DFT results

Formula, System, Functional, Remark, ⁷¹Ga QCC (C_Q) [MHz]
InGaZnO₄ in a low-density amorphous state at 5.24 g/cm³, "Ga atom (bonded to 5 O; 3.98 Å from the defect) at interstitial H (charge -1; as H on metal; nearest metals In at 1.8 Å, In at 2.9 Å, Zn at 3.3 Å, In at 3.4 Å and Zn at 3.5 Å)", HSE06 on r2SCAN geometries, such values missed their lab check; a learned potential made the glass; usually not the lowest form at this charge, 9.5